Formula; Space group; Case; Theory; Result
SnZrS4; P3m1; As substituting for S (site 7 of 8), 4.17% As; PBE+D3(BJ); "unit cell dimension a 3.654 Å; lattice parameter c 23.07 Å; mean distance between the dopant and its 3 nearest neighbours 2.683 Å; relative change in mean atomic volume -0.563 %"
chalcopyrite beryllium silicon nitride; I-42d, No. 122; S-on-N substitution, substitution level 1/16; PBEsol; "unit cell dimension a 4.111 Å; lattice parameter c 8.223 Å; mean distance between the dopant and its 4 nearest neighbours 2.067 Å; relative change in mean atomic volume 4.159 %"